Computed values

We ran PBEsol ΔSCF on r2SCAN+rVV10 geometries on a surface Cu atom (bonded to 9 Cu, and to C and W of the adsorbate; 0.2 Å above the adsorbate-free surface's top heavy atom; one of 2 alike) beside the adsorbed product of the step W(CO)5* → W(CO)4* + CO* (earlier: W(CO)6 dissociates at its bond to CO) on bare Cu(111) (coverage 1.14 per nm²) (remark: its lab check passed, but had no case like this; the product may have lower forms) and found that its core-level Cu 2p3/2 binding energy (from the Fermi level, calibrated to one measured line) is 932.60 eV and its core-level Cu 2p3/2 binding-energy shift (relative to the substrate's own line) is -0.21 eV. We ran B3LYP-D4/C-PCM on the aqueous Zr(OH)₂F-OZr(OH)₃ + H₃PO₄ reaction (Zr–O cleavage, ZrO₂ cluster model) (microsolvated by 3 extra waters, 1 mol/L etchant, metal binds the entering ligand first) (remark: this method missed its lab check; the metal has fewer neighbors than in many solids, so may react far more easily than its film; the metal may hold too few waters; ωB97M-V's barriers on metals are below measured ones; forms with a further bridge, which can be much lower, were left out) and found that its Gibbs energy rise at 25 °C (between the two points that set ωB97M-V's barrier) is 28.8 kJ/mol. We ran DFT (PBEsol) on a 3-atom Ru cluster on bare C54-TiSi₂(001) (most stable structure found, including reactions with the surface) (remark: the same calculation in r2SCAN+rVV10 missed its lab check; may include a change of the surface itself; it reacts with the surface, and a lower structure may well be missing; the thin slab distorts; the surface is metastable, as it has a lower form) and found that its binding energy per atom against isolated adatoms (positive if bound) is 0.45 eV, its energy per atom relative to the bulk metal is -1.11 eV and its binding energy per atom against free atoms (positive if bound) is 8.88 eV. When O-site F in amorphous Ga-Zn mixed oxide ([Ga]:[Zn] = 5:1) is calculated with HSE06 hybrid DFT (remark: a learned potential made the glass; not checked against measurements; a lower hop is often missed; one hop doesn't show how mobile it is), the standard deviation over sites of the lowest single-hop barrier (charge +1, F moves to another place) is 0.58 eV.